Computed values

Task: estimate the rev-vdW-DF2 result for solid Zr(C13H14)Br2 (C13H14 has SMILES CC(C)(c1ccc[cH-]1)c1ccc[cH-]1) (crystal of discrete molecules packed in P21/m, 2 f.u. in the primitive cell).
Answer: mean bond length ⟨d(Zr–Br)⟩ 2.599 Å, mean bond length ⟨d(Zr–C)⟩ 2.506 Å, min. intermol. C-H dist. 2.59 Å, min. intermol. Br-H dist. 2.78 Å and shortest H···H contact between neighboring molecules 2.40 Å